Computed values

RPBE on r2SCAN+rVV10 geometries gives the Mo/o-Hf₀.₅Zr₀.₅O₂/Mo stack in short circuit ((001)-oriented Pca2_1 film, (110)-oriented metal) (8 cation planes thick, ordered alloy, bcc Mo strained to fit the film, abrupt single-domain model, polarization counted from cubic fluorite, with 1/2 O added and 1/2 H added for each outermost cation at its top interface, polarized away from the top interface) (remark: not checked against measurements) a change in the top electron barrier on going from the stoichiometric to the off-stoichiometric interface of 0.17 eV.
RPBE on r2SCAN+rVV10 geometries predicts that an MFM capacitor at V = 0 (film: Pca21 Hf₀.₅Zr₀.₅O₂ (001), both electrodes: TiN (111) with Ti termination) (8 cation planes thick, ordered alloy, rock-salt TiN strained to fit the film, abrupt single-domain model, polarization counted from cubic fluorite, with 1 O removed for each outermost cation at its top interface, polarized toward the top interface) (remark: not checked against measurements; a band edge is near the Fermi level in r2SCAN+rVV10, so carriers may spill into the film; the reference film became distorted at an interface) has a change in the top electron barrier on going from the stoichiometric to the off-stoichiometric interface of -0.31 eV.